First-principles data

## NiPtGeSi (Pmm2), at a pressure of 7.5 GPa
DFT (PBEsol) results
volume per atom: 13.1 Å^3/atom

## Pb5SnC4Ge2 (P1)
hybrid DFT (HSE06) results
volume per atom: 21.6 Å^3/atom

## ThAgLiRb2O4 (Cm)
DFT (r2SCAN) results
volume per atom: 17.7 Å^3/atom

## BiAg2AsO6 (C2)
GAM results
volume per atom: 14.8 Å^3/atom